r2SCAN on HSE06 geometries predicts that the Fe<sub>Ga</sub>–Al<sub>Ga</sub> pair in beta-Ga<sub>2</sub>O<sub>3</sub> [C2/m, #12] (charge 0, spin 5/2, on the Ga site with 6 O at a mean 2.00 Å and the Ga site with 6 O at a mean 2.00 Å, about C1 symmetry, nucleus: Fe with 6 O at 1.96 to 2.14 Å, part of the defect and with the most spin) (remark: transition-metal guests' couplings missed their lab check; the orbital term is left out, and may be large) has an isotropic ⁵⁷Fe hyperfine coupling a of -16.5 MHz and an axial ⁵⁷Fe hyperfine coupling b (A∥ = a + 2b) of 0.12 MHz.